1. H1 La2 N1 Te1 (I$\bar{4}$m2), at T = 600 K: DFT (r2SCAN) lattice contribution to the thermal conductivity 2.6 W/m-K, lattice thermal conductivity κ$_l$ in the absence of isotopic disorder 2.6 W/m-K, κ$_{lat}$ (grain size 100 nm) 2.1 W/m-K, lattice component of thermal diffusivity 1.5 mm²/s, C$_V$ per unit volume 1.72 MJ/(m³ K), mode-heat-capacity-weighted average anharmonic linewidth as a percentage of frequency 4.0
2. MgMn5O8 (I-4m2), at 300 K: r2SCAN+U κ$_{ph}$ ∥ a 16 W/m-K, κ$_L$ along b 16 W/m-K, lattice thermal conductivity along the c axis 9.0 W/m-K